DFT results

Formula; Case; Functional; Remark; Adsorbate binding energy E_b (more negative = stronger binding) [eV]
AlMe3 adsorbed on bare α-quartz SiO2(0001), closed by siloxane bridges; non-dissociative adsorption, θ = 0.70 nm⁻²; rev-vdW-DF2//r²SCAN+rVV10; "not checked against measurements; counts from the monomer, though the vapour can be largely dimers"; -0.46